Calculated properties

Calculations on a neutral missing Pt atom (VPt) in Cu$_{6}$PtZn (P4/mmm, #123) (32-atom host supercell) with HISS yield a near-Fermi-level density of states (DOS, window half-width ≈ 0.4 eV) of 0.227 states/eV per atom.
Calculations on AgCu$_{2}$Ni$_{3}$O$_{6}$ (C2/m, #12) with LDA yield a near-Fermi-level density of states (DOS, window half-width ≈ 0.4 eV) of 0.561 states/eV per atom, a spin polarisation near the Fermi level of 42.64 % and a maximum local spin moment of 0.665 μB.
With HLE17, we obtain for Pd substituting for Cu (PdCu) in Cu$_{2}$MgY (Fm$\bar{3}$m, #225) (dopant: Pd, 12.5%) a near-Fermi-level density of states (DOS, window half-width ≈ 0.4 eV) of 0.678 states/eV per atom.
With BEEF-vdW, we obtain for neutral Pd on the Sc site (PdSc) in CuGa$_{2}$Pd$_{4}$Sc (P4/mmm, #123) (32-atom host supercell) a near-Fermi-level density of states (DOS, window half-width ≈ 0.4 eV) of 0.468 states/eV per atom.
With BEEF-vdW, we obtain for a neutral Pt vacancy (site 5 of 5) in TiFePt14 (P4/mmm) (32-atom cell) a near-Fermi-level density of states (DOS, window half-width ≈ 0.4 eV) of 1.041 states/eV per atom, a spin polarisation near the Fermi level of -4.03 %, a total spin moment m$_{s}$ of the cell of 9.078 μB and a maximum local spin moment of 3.240 μB.
Calculations on I substituting for Te in La2AsTe (R3m) (1 in 13) with HISS yield a near-Fermi-level density of states (DOS, window half-width ≈ 0.4 eV) of 0.441 states/eV per atom.
Calculations on a neutral missing Rh atom (VRh) in Al$_{4}$NiPtRh$_{2}$ (R$\bar{3}$m, #166) (32-atom host supercell) with PBEsol yield a near-Fermi-level density of states (DOS, window half-width ≈ 0.4 eV) of 0.433 states/eV per atom.
With r2SCAN, we obtain for the neutral H interstitial (H$_{\mathrm{i}}$) in N$_{5}$Nb$_{4}$V (P$\bar{6}$m2, #187) (40-atom host supercell) a near-Fermi-level density of states (DOS, window half-width ≈ 0.4 eV) of 0.135 states/eV per atom.
With LDA, we obtain for Fe substituting for Mo (FeMo) in Al$_{6}$Cu$_{2}$Mo (P$\bar{3}$m1, #164) (on 1 of 4 sublattice sites) a near-Fermi-level density of states (DOS, window half-width ≈ 0.4 eV) of 0.460 states/eV per atom, a spin polarisation near the Fermi level of -10.81 %, a total spin moment m$_{s}$ of the cell of 2.268 μB and a maximum local spin moment of 1.934 μB.
With r2SCAN, we obtain for CrIr$_{3}$ (Pm$\bar{3}$m, #221) a near-Fermi-level density of states (DOS, window half-width ≈ 0.4 eV) of 0.701 states/eV per atom, a spin polarisation near the Fermi level of 34.98 %, a polycrystalline shear modulus in the Voigt-Reuss-Hill approximation of 218.0 GPa, a modulus of elasticity (Hill average) of 530.9 GPa, a single-crystal elastic constant C11 of 532.7 GPa and a single-crystal elastic constant C12 of 203.8 GPa.
With LDA, we obtain for Hf substituting for Ta (HfTa) in L12 Co$_{3}$Ta (Pm$\bar{3}$m, #221) (on 1 of 8 sublattice sites) a near-Fermi-level density of states (DOS, window half-width ≈ 0.4 eV) of 1.174 states/eV per atom.
Calculations on a neutral missing Ta atom (VTa) (next to 4 Rh and 4 Ta) in RhTa$_{5}$ (Cmmm, #65) (36-atom host supercell) with HISS yield a near-Fermi-level density of states (DOS, window half-width ≈ 0.4 eV) of 0.660 states/eV per atom.
Calculations on Mg₂Y₄MnCrB₂ (I4/mmm) with r2SCAN (remark: doubtful: the average over energy may be far from the value at the Fermi level itself, and can even change the other way) yield a near-Fermi-level density of states (DOS, window half-width ≈ 0.4 eV) of 0.578 states/eV per atom.
Calculations on Al$_{3}$CuTi$_{2}$ (P3m1, #156) with LDA yield a near-Fermi-level density of states (DOS, window half-width ≈ 0.4 eV) of 0.726 states/eV per atom.
With HISS, we obtain for BiInPt$_{5}$ (P4/mmm, #123) a near-Fermi-level density of states (DOS, window half-width ≈ 0.4 eV) of 0.235 states/eV per atom.
With r2SCAN, we obtain for Au substituting for Ni (AuNi) (site 2 of 3) in Al$_{6}$CoCu$_{2}$Ni$_{3}$ (P4mm, #99) (dopant: Au, 16.7%) a near-Fermi-level density of states (DOS, window half-width ≈ 0.4 eV) of 0.297 states/eV per atom, a spin polarisation near the Fermi level of 1.47 %, a total spin moment m$_{s}$ of the cell of 1.373 μB and a maximum local spin moment of 0.760 μB.
Calculations on Bi$_{2}$CaSn$_{2}$ (Cmcm, #63) with HSE06 yield a near-Fermi-level density of states (DOS, window half-width ≈ 0.4 eV) of 0.332 states/eV per atom.
Calculations on Pt substituting for Ag (PtAg) in Ag$_{2}$Ge$_{4}$La$_{3}$Rh$_{2}$ (Immm, #71) (on 1 of 6 sublattice sites) with HISS yield a near-Fermi-level density of states (DOS, window half-width ≈ 0.4 eV) of 0.404 states/eV per atom.
Calculations on a neutral Ru-on-Rh antisite (site 1 of 2) in RuRh3Al4 (Pmmm) (32-atom cell) with PBEsol yield a near-Fermi-level density of states (DOS, window half-width ≈ 0.4 eV) of 0.254 states/eV per atom.
Calculations on P substituting for S (PS) in As$_{2}$STi$_{5}$ (Pbam, #55) (on 1 of 4 sublattice sites) with r2SCAN yield a near-Fermi-level density of states (DOS, window half-width ≈ 0.4 eV) of 0.671 states/eV per atom.
Calculations on N substituting for S (site 2 of 4) in Hf2S2SeTe (P1) (1 in 8) with SOGGA11 yield a near-Fermi-level density of states (DOS, window half-width ≈ 0.4 eV) of 0.241 states/eV per atom.
Calculations on Y2Cr2CoAl (C2/m) with LDA yield a near-Fermi-level density of states (DOS, window half-width ≈ 0.4 eV) of 1.233 states/eV per atom.
With vdW-DF3-opt1, we obtain for Al$_{9}$CaY$_{2}$ (R$\bar{3}$m, #166) a near-Fermi-level density of states (DOS, window half-width ≈ 0.4 eV) of 0.459 states/eV per atom.
Calculations on Ru substituting for W in WGe2 (I4/mmm) (1 in 9) with r2SCAN yield a near-Fermi-level density of states (DOS, window half-width ≈ 0.4 eV) of 0.263 states/eV per atom.